Simulation summary

Within rev-vdW-DF2, the band of the O-H stretch of OH bonded to Si (one mode per cell) at the reacting site after the step Ta-O-H* + HfCl4 → Ta-O-HfCl3* + HCl (earlier: TaCl5 binds at O-H and loses Cl as HCl, then H2O replaces the grafted group's Cl with OH, releasing HCl (four times)) on hydroxylated α-cristobalite SiO$_{2}$(101) (single silanols, 4.9 OH/nm²) (cell area 1.6 nm²) (remark: not checked against measurements; the product may have lower forms) is found to have an I$_{IR}$ per cell (E ⊥ surface) of 2.8 km/mol.